adsorbed CO2 on Rh(211) with preadsorbed O at 15.0 atoms/nm², simulation cell of 1.07 nm² in the surface plane / optB88-vdW//rev-vdW-DF2 (remark: the same calculation in rev-vdW-DF2 missed its lab check on clean surfaces; the surface itself rearranges; the search may have missed a lower arrangement of the layer; it binds differently on the clean surface) / coverage-induced change in adsorption energy from the clean surface (positive if weaker): 0.29 eV
asymmetric 43.2° grain boundary (5 -8 4)/(-10 -2 1) (Σ35) in fcc Cu / LAK + Landauer transport (remark: the same calculation in r2SCAN missed its lab check; a form of nearly equal energy has another resistance) / ASR (area-specific resistance): 0.184 fΩ m² / average reflection probability R: 17.2 % / Landauer conductance per unit cross-sectional area: 0.9335 ×10¹⁵ S/m²